Computed values

crystal  space group  system  theory  remark  result
thiospinel Ti2CuS4  -  -  r2SCAN+rVV10  -  density 3.88 g/cm³; energy above competing phases -35 meV/atom; cohesive energy 5.13 eV/atom; states at Fermi level 0.46 per eV per atom
Li3Tc3Ir4Pd2  P-6m2  -  r2SCAN meta-GGA  -  bulk modulus 172 GPa
CoLaBaO4  No. 4  -  r2SCAN+U  -  calculated least direct gap 1.76 eV
Pd6CaNaGe  No. 160  -  r2SCAN meta-GGA  -  net magnetic moment 0.00 μB/atom
Fe4Li2O7  No. 4  -  r2SCAN+U  -  net magnetic moment 0.00 μB/atom
VBeBa3O6  No. 4  -  a learned potential, on a structure that the potential relaxed and DFT didn't  -  volume by a learned potential, on a structure that it relaxed and DFT didn't 16.08 Å³ per atom; formation energy by a learned potential, on a structure that it relaxed and DFT didn't -2.910 eV per atom; energy above rivals by a learned potential, on a structure that it relaxed and DFT didn't 95 meV per atom
BiSm3N  No. 221  -  DFT (PBEsol)  4f moments left out  net magnetic moment 0.00 μB/atom
NiCoB2  No. 31  -  r2SCAN meta-GGA  -  volume 7.8 Å³/atom
LuScF6  Fm-3m  -  HSE06 hybrid DFT  -  calculated least direct gap 9.45 eV
CuFeO3H2F  No. 9  element: Fe  r2SCAN+U+V (U and V by linear response)  -  band gap by r2SCAN+U+V 3.86 eV
Be2GdSi2  No. 139  -  r2SCAN meta-GGA  -  density 5.16 g/cm³; cohesive energy 4.53 eV/atom; states at Fermi level 0.29 per eV per atom
Tl2PbCl6  P21/c  -  HSE06 hybrid DFT  -  calculated band gap 1.96 eV
TaCs3Te4  No. 161  -  DFT (PBE)  -  density 4.51 g/cm³; cohesive energy 3.33 eV/atom
BiTe2  No. 129  -  DFT (PBE)  -  volume 32.0 Å³/atom
Sn2GaRbS6  No. 1  -  HSE06 hybrid DFT  -  calculated least direct gap 3.09 eV
AcSF  No. 129  -  r2SCAN meta-GGA  -  density 7.31 g/cm³; energy above competing phases -69 meV/atom; cohesive energy 5.97 eV/atom